Computed values

DD-r2SCAN gives Fe on Ge's site in rutile GeO2 (space group P42/mnm) (net spin 3 μB at charge +1 and 2 μB at charge 0) a ΔQ (+1/0) of 1.03 amu^½ Å and a maximum atomic displacement between charge states +1 and 0 of 0.05 Å.